1. the reaction MoCl4* → MoCl3* + Cl* on Mo(110) precovered with 10.7 O per nm², 1.12 nm² cell: harmonic transition-state theory on r²SCAN+rVV10//rev-vdW-DF2 (remark: the same calculation in rev-vdW-DF2 missed its lab check on clean surfaces' barriers; the layer has a lower arrangement that the search missed; may be too fast, as any rise to the separated fragments isn't counted) common logarithm of the reaction probability per surface collision from the gas phase at 300 °C, layer blocking not included 0.0
2. reaction Ru(EtCp)2* → Ru(EtCp)* + (EtCp)* on Ru(0001) precovered with 5.0 H per nm², surface cell area 1.59 nm²: harmonic transition-state theory on RPBE//rev-vdW-DF2 (remark: the search may have missed a lower arrangement of the layer; a lower path, on which other bonds change too, may exist; the path may rise further; only an estimate, as no saddle converged; may be too fast, as any rise to the separated fragments isn't counted) common logarithm of the reaction probability per surface collision from the gas phase at 300 °C, layer blocking not included -26.6